Computed values

| compound | symmetry | method | mean electron mass [electron masses] |
|---|---|---|---|
| Cs2HgAlBr5 | I4mm, No. 107 | r2SCAN+rVV10 | 1.10 |
| Na2NpTeO7 | Ama2, No. 40 | r2SCAN meta-GGA | 29.00 |
| K2NpBr4Cl2 | C2/m, No. 12 | r2SCAN+rVV10 | 37.00 |
| Rb3Li2PbCl9 | P-3m1, No. 164 | r2SCAN+rVV10 | 0.54 |
| CdGaAlSe3S | P1, No. 1 | r2SCAN+rVV10 | 0.22 |
| ordered CsI0.8Cl0.2 | Immm, No. 71 | r2SCAN+rVV10 | 0.38 |
| C15H14O5 | P21, No. 4 | r2SCAN+rVV10 | 13.00 |
| K3(CO3)F | R-3c, No. 167 | r2SCAN meta-GGA | 0.59 |
| Ba2SmNbO6 | Fm-3m | r2SCAN meta-GGA | 0.72 |
| LiMnAsO4 | Pnma | r2SCAN+U | 0.48 |
| Ca2ZnAsP | Cmc21 | r2SCAN meta-GGA | 0.36 |
| C13H10N2O4 | P-1, No. 2 | r2SCAN+rVV10 | 4.70 |
| TlCoCl3 | P63/mmc, No. 194 | r2SCAN+U | 37.00 |
| CuAsOSe | P21, No. 4 | r2SCAN meta-GGA | 1.10 |
| K5OIBr2 | Immm, No. 71 | r2SCAN+rVV10 | 0.40 |
| Bi2NiGaO6 | R3, No. 146 | r2SCAN+U | 4.00 |
| CdZnF4 | I41/a | r2SCAN meta-GGA | 0.43 |
| Na4MgGe2Se6 | C2, No. 5 | r2SCAN meta-GGA | 0.79 |
| AgTeO4 | P21/c, No. 14 | r2SCAN meta-GGA | 0.99 |
| RbNiPO4 | R-3, No. 148 | r2SCAN+U | 25.00 |
| KAgBr4 | C2/c | r2SCAN+rVV10 | 4.80 |
| KCa2AtO6 | R3, No. 146 | r2SCAN meta-GGA | 1.10 |
| Rb2NaRhH6 | P-3m1, No. 164 | r2SCAN meta-GGA | 1.00 |
| beta-Ca(BH4)2 | P42/m, No. 84 | r2SCAN meta-GGA | 1.10 |